Simulation summary

[HSE06 hybrid DFT] IrBa3O6 (space group C2/m), ε_biax = +1.2% in the (010) plane: largest Ir–ligand distance in the first coordination shell = 1.942 Å, strain component in the direction normal to (010) = -1.190 %
[r2SCAN meta-GGA] Al4CuIrBa2 (space group Amm2), ε_biax = +1.2% in the (100) plane: largest Ir–ligand distance in the first coordination shell = 2.543 Å, strain component in the direction normal to (100) = -0.711 %
[r2SCAN meta-GGA] Zn5Ir6Al (space group Immm), -1% uniaxial strain along [100]: largest Ir–ligand distance in the first coordination shell = 2.618 Å, mean transverse strain ε_trans = 0.313 %
[r2SCAN meta-GGA] Cu3IrTa4 (space group Pmmm), uniaxially strained by +1.5% along [010]: largest Ir–ligand distance in the first coordination shell = 2.804 Å, mean transverse strain ε_trans = -0.625 %
[r2SCAN meta-GGA] Ir3RuO8 (space group Immm), ε_biax = -2% in the (100) plane: largest Ir–ligand distance in the first coordination shell = 1.996 Å, strain component in the direction normal to (100) = 1.287 %